[GLLB-SC] tin platinum sulfide SnPtS₄ (No. 10): average electron effective mass = 0.49 m_0
[DFT-PBE] yttrium magnesium zinc selenide Y₄MgZnSe₈ (No. 216): average electron effective mass = 0.23 m_0
[DFT (LDA)] Sb₆STe₈ (No. 12), 2D slab, 1L nanosheet: average electron effective mass = 0.11 m_0
[DFT-PBEsol] ordered Ba₀.₇₅Sr₀.₂₅F₂ (No. 221): average electron effective mass = 0.63 m_0
[DFT (LDA)] rhombohedral BN, 2D slab, 2L: average electron effective mass = 0.50 m_0
[DFT (LDA)] NbTaLiNaO₆ (No. 146) (remark: doubtful): average electron effective mass = 2.10 m_0
[GLLB-SC] BiSbI6 (P312): average electron effective mass = 0.39 m_0
[GLLB-SC] SnPS3 (R-3), sheet, 1 layer: average electron effective mass = 0.79 m_0
[DFT-PBEsol] tin tungsten oxide SnWO₅ (No. 26): average electron effective mass = 0.41 m_0
[PBE+D3] Bi₂Sb₂Se₃Te₃ (No. 8), 2D slab, 2L: average electron effective mass = 0.11 m_0
[optB88-vdW] ordered Cs₀.₈₇₅K₀.₁₂₅F (No. 225): average electron effective mass = 0.41 m_0
[DFT-PBEsol] barium zirconium hafnium oxide Ba₂ZrHfO₆ (No. 123): average electron effective mass = 0.48 m_0
[r²SCAN+D3(BJ)] Sn₃Se₅S (No. 146): average electron effective mass = 0.29 m_0
[DFT-PBEsol] AlGa₃InP₄As (No. 8) (remark: doubtful): average electron effective mass = 0.31 m_0
[DFT-PBE] indium gallium aluminum phosphide In₂GaAl₃P₆ (No. 157) (remark: doubtful): average electron effective mass = 0.35 m_0
[DFT (LDA)] magnesium zinc cadmium oxide MgZnCdO₃ (No. 8): average electron effective mass = 0.13 m_0
[r²SCAN+D3(BJ)] Ga₃Al₃As₂P₄ (No. 8) (remark: doubtful): average electron effective mass = 0.35 m_0
[PW91] CsRbZrF6 (P3m1) (remark: doubtful): average electron effective mass = 4.75 m_0
[DFT (LDA)] TiGe₂O₆ (No. 5) (remark: doubtful): average electron effective mass = 1.42 m_0
[DFT-PBEsol] TiSiO4 (Pmc21) (remark: doubtful): average electron effective mass = 2.20 m_0
[DFT-PBEsol] InAlGa₂Sc₆N₁₀ (No. 38) (remark: doubtful: the gap is so narrow that the bands may be inverted): average electron effective mass = 0.24 m_0
[DFT-PBE] Al₄P₂AsSb (No. 25): average electron effective mass = 0.28 m_0
[SCAN] Al3Ga3As4Sb2 (Cm): average electron effective mass = 0.06 m_0
[DFT-PBEsol] Cu3TaTe3Se (R3m): average electron effective mass = 0.95 m_0
[DFT (LDA)] 2H-MoTe2 (P63/mmc), sheet, 2 layers: average electron effective mass = 0.50 m_0
[DFT-r2SCAN] AgScP₂S₆ (No. 163): average electron effective mass = 2.09 m_0
[PBE+D3(BJ)] ordered GaSe₀.₂₅S₀.₇₅ (No. 8), 2D slab, 1L nanosheet: average electron effective mass = 0.21 m_0
[DFT (LDA)] Sn₂Ge₆S₃Se₅ (No. 6), 2D slab, 2L: average electron effective mass = 0.27 m_0
[DFT-PBEsol] Al3As2P (Cc) (remark: doubtful): average electron effective mass = 0.31 m_0
[DFT-PBEsol] Te₂TiO₆ (No. 14) (remark: doubtful): average electron effective mass = 1.30 m_0
[DFT-PBEsol] zinc aluminum gallium selenide ZnAlGaSe₄ (No. 82): average electron effective mass = 0.16 m_0
[DFT (LDA)] ordered Sn₀.₅Ge₀.₅S (No. 26): average electron effective mass = 0.38 m_0